First-principles data

diamond(111), with one H on each top C atom, after adsorbing 2.3 O per nm², reaction O(g) → O(surface), 0.88 nm² surface cell by RPBE//r2SCAN+rVV10 (remark: r2SCAN+rVV10 missed its lab check on metals) → mean reaction energy (from zero up to this coverage) -4.14 eV
a shorted capacitor of wurtzite Al0.67Sc0.33N (0001) between Mo(110) electrodes, 8 cation planes thick, ordered alloy with zigzag chains of the rarer cation, bcc Mo strained to fit the film, abrupt single-domain model, with Ru in place of the metal of the electrode's first plane at its top interface, polarized toward the top interface by HSE06 band edges on the r2SCAN+rVV10 line-up (remark: this method missed its lab check; an electrode reconstructed) → electron barrier (interface that the polarization points away from) 1.39 eV, electron barrier (interface that the polarization points toward) 1.64 eV, hole barrier (interface that the polarization points away from) 2.86 eV, hole barrier (interface that the polarization points toward) 2.61 eV
amorphous SiO₂ (densified), reaction Si-O + H2 → Si-H + H-O of one molecule with one Si-O bond, in the product state after cleavage of one typical Si–O bond (length 1.63 Å, Si–O–Si angle 131°, Si center bound to 4 O, departing O to 2 Si) by r2SCAN+rVV10 (remark: the glass is a bond-switching model) → Bader charge of the attacked Si 3.12 e, Bader charge of the leaving O -1.50 e, Bader charge of the molecule's attacking H -0.65 e, Bader charge of the transferred H 0.68 e
hexagonal GaN, Li_Ga-Al_Ga associate, charge -1, spin 1/2, about C1 symmetry, nucleus: N with 4 Ga at 1.95 to 1.96 Å, 2.99 Å from the atom with the most spin, the higher in isotropic coupling's size of 2 such by PBEsol on HSE06 geometries → isotropic ¹⁴N hyperfine coupling a 3.12 MHz, axial ¹⁴N hyperfine coupling b (A∥ = a + 2b) 2.61 MHz, quadrupole coupling eQVzz/h of ¹⁴N 0.23 MHz, net spin on the atom (in its Voronoi cell) 0.049 electrons
gaseous Cu(CO)3, name: tricarbonylcopper by binary-encounter-Bethe (BEB) theory on G0W0 levels//ωB97X-D3(BJ) (remark: not checked against measurements) → electron-impact ionization rate coefficient (Maxwellian electrons, kT = 2 eV) 1e-15 m³/s, electron-impact ionization rate coefficient (Maxwellian electrons, kT = 3 eV) 4.2e-15 m³/s, electron-impact ionization rate coefficient (Maxwellian electrons, kT = 5 eV) 1.8e-14 m³/s, electron-impact ionization rate coefficient (Maxwellian electrons, kT = 10 eV) 8.1e-14 m³/s
interstitial H in amorphous Sn-Zn oxide (Sn:Zn = 2:1) by DD-PBE0 (remark: a learned potential made the glass; not checked against measurements; some of its traps are shallow in r2SCAN, and may ionise in a larger cell) → standard deviation over sites of the transition level (+1/-1) 0.36 eV, standard deviation over sites of the transition level (+1/-1, after any downhill hop at each charge) 0.32 eV
theta-Al2O3 [C2/m], Hf on Al's site next to Mg on Al's site, in its lowest form at each charge by HSEsol (remark: not checked against measurements) → relaxation volume (charge -1, Fermi level at the valence band top) 16.6 Å³, relaxation volume (charge -1, Fermi level at the conduction band bottom) 9.4 Å³
TiAlN2 [I41/amd], interstitial I, another low site, I takes a site of N and pushes that atom out, I next to 3 Al and 3 Ti and 11 N, host N displaced off the lattice sites, 0.10 Å from the nearest ideal N site by r2SCAN+rVV10 on rescaled r2SCAN geometries (remark: not checked against measurements; the small cell strains the interstitial, raising its energy) → relative energy (above r2SCAN's most stable site, which has I next to 3 Al and 3 Ti and 11 N, host N displaced off the lattice sites; without zero-point energy) 0.16 eV
SiH2(NEt2)2 adsorbed on bare Pt(111), molecular adsorption, coverage 0.60 nm⁻² by r2SCAN+rVV10 (remark: at best metastable, as a reacted form is lower in r2SCAN+rVV10) → deformation energy of the surface 0.02 eV, deformation energy of the adsorbate 0.38 eV, interaction energy of the deformed adsorbate and surface -2.08 eV, nonlocal dispersion term of the adsorption energy -0.96 eV
wurtzite AlN [P63mc], Ga on Al's site next to Zn on Al's site, charge 0, spin 1/2, about Cs symmetry, nucleus: N with 3 Al at 1.90 Å and 1 Zn at 2.21 Å, with the most spin by r2SCAN on HSE06 geometries (remark: in a test radical the isotropic part was over 25% off the all-electron value) → isotropic ¹⁴N hyperfine coupling a 32.4 MHz, axial ¹⁴N hyperfine coupling b (A∥ = a + 2b) 25.7 MHz
amorphous HfO₂ film on amorphous InGaZnO₄, O atom (bonded to 2 Zn at 1.87 to 2.12 Å, 1 Ga at 1.90 Å and 1 In at 2.29 Å; 4.5 Å from the defect's centre; 1.4 Å into the amorphous InGaZnO4 from the interface) at an O vacancy (charge +2; 2.4 Å into the amorphous InGaZnO4 from the interface) in a stack by HSE06 ΔSCF (remark: atoms' shifts narrowly missed their lab check; one small model of the interface; includes a wider rearrangement of the stack; atoms move off their sites) → core-level O 1s binding-energy shift (relative to the same atom without the defect) 0.87 eV
stibnite (Sb₂S₃), Nᵢ defect by DD-RSH-CAM (remark: a lower state may be missing; this method missed its lab check) → transition level above valence band (+3/-1) 0.57 eV, transition level below conduction band (+3/-1) 1.24 eV, transition level above valence band (-1/-3) 1.34 eV, transition level below conduction band (-1/-3) 0.47 eV
monoclinic HfO₂, Ti_Hf-Si_Hf associate, q = -1, point group C1 by RPBE at r2SCAN's lattice → mean distance from Si to 3 O neighbours (for the defect's Si) 1.673 Å
Ir(111) precovered with 0.25 ML O at fcc hollow sites in a (2×2) arrangement, plus 15.7 adsorbed F per nm², reaction HF(g) → F(surface) + 1/2 H2(g), 1.02 nm² surface cell by RPBE//r2SCAN+rVV10 (remark: r2SCAN+rVV10 missed its lab check; a rebuilt layer, which a real surface needn't reach) → mean reaction energy (from zero up to this coverage) 0.95 eV
interstitial O atom in the vicinity of the a-HfO₂/a-Al₂O₃ interface, distance to interface 2 = 4.4 Å, in a-HfO₂, local coordination 1 Hf + 2 O at q = +2, 3 Hf at q = -2 by DFT-r2SCAN (remark: one site in one model; a metastable level in HSE06; the glass itself may hold the carrier; not converged with the cell's size; the same calculation in HSE06 missed its lab check) → transition level above valence band of amorphous HfO2 (0/-1) 0.82 eV, transition level above valence band of amorphous HfO2 (-1/-2) 0.04 eV
Ni(dmap)2 adsorbed on Ni/Si-terminated NiSi(111) precovered with 2.6 H per nm², 1.54 nm² cell, dmap: 1-dimethylamino-2-propoxide by rev-vdW-DF2 → longest C-N bond length within the adsorbate 1.50 Å, Ni-N bond length within the adsorbate 2.09 Å